First-principles data

cubic B1 Ir6 Sc2 (No. 225) by HSE06 → calculated bandgap 0.0 eV
monoclinic C3 Mo2 Ta2 (No. 12) by HSE06 → calculated bandgap 0.0 eV
MgTi (P4/nmm), (101) surface, 8.2 Å film by EAM (force field) → specific surface energy 0.9 J m-2
cubic Al1 Cu1 Pd1 Rh1 (No. 216), neutral Cu-on-Al antisite defect, 32-atom cell by r²SCAN → mean radial displacement of the defect's first coordination shell (positive outward) 0.019 angstrom, maximum host-atom displacement 0.028 angstrom
tetragonal Ca1 Pd6 Y1 (No. 123), neutral Y vacancy, 32-atom cell by PBEsol → electronic density of states near the Fermi level (within about 0.4 eV) 0.832 states/eV per atom
Co5Pd3 (R3m), (11-20) surface, 6.5 Å film by r²SCAN → electronic density of states near the Fermi level (within about 0.2 eV) 0.777 states/eV per atom, spin polarisation in the vicinity of the Fermi level -60.26 %, maximum local spin moment 2.231 Bohr magnetons
La1 O3 V1, slab model of the (100) surface, about 8 Å thick, with Se for the outermost O by HSE06 → net spin moment 0.4 μB per atom
LaPt6Ge3Si (P-6m2), Al substituting for Pt (11-fold site), 1 in 18 by PBEsol → energy of substitution 0.8 eV
orthorhombic Bi1 Gd2 O2 (No. 69) by HSE06 → maximum local spin moment 6.851 Bohr magnetons
SnBiSe (P3m1) by HSE06 (remark: doubtful: the gap is so narrow that the bands may be inverted) → electron effective mass 0.16 m₀
RbLiWO4 (I-4), (100) surface, 5.8 Å film by MACE-MPA-0 (machine-learned potential) → specific surface energy 0.3 J m-2
Gd2Ge2O7 (C2/m), (110) surface, 5.5 Å film by r²SCAN → maximum local spin moment 6.750 Bohr magnetons